r2SCAN run on La4NiIr3 (Pm, #6) finished: calculated density = 8.382 g/cm^3, average distance from each atom to its closest neighbor = 2.736 Å, unit-cell parameter a = 7.394 Å, b = 4.262 Å, cell length c = 7.860 Å, β (conventional cell) = 107.7 °
r2SCAN run on CaAl2S4 (Cccm, #66) finished: calculated density = 2.395 g/cm^3, average distance from each atom to its closest neighbor = 2.358 Å, unit-cell parameter a = 5.939 Å, b = 10.19 Å, cell length c = 10.19 Å, ⟨d⟩ from the Al site to its 4 NNs = 2.262 Å
r2SCAN run on Ni2PdGe (P4/mmm, #123) finished: calculated density = 9.981 g/cm^3, average distance from each atom to its closest neighbor = 2.586 Å, unit-cell parameter a = 3.688 Å, cell length c = 3.625 Å, ⟨d⟩ from the Pd site to its 12 NNs = 2.593 Å
r2SCAN run on Ta3Si (Pm-3m, #221) finished: calculated density = 14.18 g/cm^3, average distance from each atom to its closest neighbor = 2.870 Å, unit-cell parameter a = 4.059 Å, ⟨d⟩ from the Ta site to its 12 NNs = 2.870 Å; vs lab value: Ta3Si (PTi3 type, P42/n): density 14.11 g/cm³
r2SCAN run on VNi2Pd (P4/mmm, #123) finished: calculated density = 9.324 g/cm^3, average distance from each atom to its closest neighbor = 2.576 Å, average bond length from Pd to its 12 closest atoms = 2.587 Å, average bond length from Ni to its 12 closest atoms = 2.587 Å
r2SCAN run on Au2In2TeSe3 (C2, #5) finished: calculated density = 7.111 g/cm^3, average distance from each atom to its closest neighbor = 2.536 Å, unit-cell parameter a = 13.06 Å, b = 6.251 Å, cell length c = 6.359 Å, β (conventional cell) = 117.3 °
r2SCAN run on SrGa2SiN4 (I-42m, #121) finished: calculated density = 5.308 g/cm^3, average distance from each atom to its closest neighbor = 1.902 Å, unit-cell parameter a = 5.095 Å, cell length c = 7.502 Å, ⟨d⟩ from the Sr site to its 4 NNs = 2.445 Å
PBEsol run on NaScPoTe (R-3m) finished: calculated density = 5.755 g/cm^3, average distance from each atom to its closest neighbor = 3.014 Å, unit-cell parameter a = 4.223 Å, cell length c = 45.35 Å, ⟨d⟩ from the Sc site to its 6 NNs = 2.958 Å
PBEsol run on Co4Al3Si (P4/mmm) finished: calculated density = 6.481 g/cm^3, average distance from each atom to its closest neighbor = 2.405 Å, unit-cell parameter a = 2.794 Å, cell length c = 11.31 Å, average first-shell bond length around the Co site = 2.526 Å
r2SCAN run on CuGaBr4 (I-4, #82) finished: calculated density = 4.211 g/cm^3, average distance from each atom to its closest neighbor = 2.371 Å, cell length c = 10.63 Å, ⟨d⟩ from the Ga site to its 4 NNs = 2.357 Å
r2SCAN run on HfAgSn2 (P4/mmm, #123) finished: calculated density = 10.25 g/cm^3, average distance from each atom to its closest neighbor = 3.055 Å, unit-cell parameter a = 4.585 Å, cell length c = 4.038 Å, ⟨d⟩ from the Hf site to its 12 NNs = 3.117 Å
r2SCAN run on Na3TaSe4 (I-42m, #121) finished: calculated density = 3.660 g/cm^3, average distance from each atom to its closest neighbor = 2.584 Å, unit-cell parameter a = 6.458 Å, ⟨d⟩ from the Ta site to its 4 NNs = 2.399 Å